DFT results

Compound & Symmetry & System & Theory & Remark & Result & experiment \\
\hline
L12 Pd3Sn & Pm-3m & - & PET-OMAD-S (machine-learned potential) & - & lowest optical phonon at the zone centre (negative if imaginary) 114.2 cm⁻¹ & - \\
BaSrCr$_{2}$O$_{6}$ & #225 & - & PET-OMat-S (machine-learned potential) & not the ground state & lowest optical phonon at the zone centre (negative if imaginary) -387.0 cm⁻¹ & - \\
CdHg3Te4 & P-4m2 & +4.5% shear strain between [100] and [001] & PBEsol & - & lowest optical phonon at the zone centre (negative if imaginary) 18.77 cm⁻¹ & - \\
Li$_{2}$HfWO$_{6}$ & #146 & - & PBE & - & lowest optical phonon at the zone centre (negative if imaginary) 139.5 cm⁻¹ & - \\
InScNAs & #156 & - & PBE & - & lowest optical phonon at the zone centre (negative if imaginary) 83.03 cm⁻¹ & - \\
InBNP & #160 & - & LDA & - & lowest optical phonon at the zone centre (negative if imaginary) 142.6 cm⁻¹ & - \\
Cd$_{2}$SnSe$_{3}$ & #164 & - & PBEsol & - & lowest optical phonon at the zone centre (negative if imaginary) 65.90 cm⁻¹ & - \\
NaLaZr$_{2}$O$_{6}$ & #8 & - & PBE & - & lowest optical phonon at the zone centre (negative if imaginary) -60.13 cm⁻¹ & - \\
C15 NaPt$_{2}$ & - & - & PBE & - & lowest optical phonon at the zone centre (negative if imaginary) 73.18 cm⁻¹ & - \\
Nowotny–Juza LiZnP & - & - & PBEsol+D3 & - & lowest optical phonon at the zone centre (negative if imaginary) 257.2 cm⁻¹ & - \\
BN & #187 & -1% uniaxial strain along [11-20] & rev-vdW-DF2 & - & lowest optical phonon at the zone centre (negative if imaginary) 45.59 cm⁻¹ & - \\
rutile SnO$_{2}$ & #136 & +1.6% uniaxial strain along [001] & PBEsol & - & lowest optical phonon at the zone centre (negative if imaginary) 107.4 cm⁻¹ & - \\
ZnFeNiO$_{4}$ & #74 & - & CHGNet 0.3.0 (machine-learned potential) & - & lowest optical phonon at the zone centre (negative if imaginary) 114.1 cm⁻¹ & - \\
cubic SrTiO3 & Pm-3m & +0.8% biaxial strain in the (001) plane & PBE & - & lowest optical phonon at the zone centre (negative if imaginary) -176.5 cm⁻¹; mean electronic relative permittivity 6.380 & unstrained SrTiO3 (Pm-3m): electronic permittivity = 6.2 (from n squared) \\
S & #154 & - & r2SCAN & - & lowest optical phonon at the zone centre (negative if imaginary) 98.95 cm⁻¹ & - \\
ScCu2InO4 & P-3m1 & - & r2SCAN & - & lowest optical phonon at the zone centre (negative if imaginary) 43.79 cm⁻¹ & - \\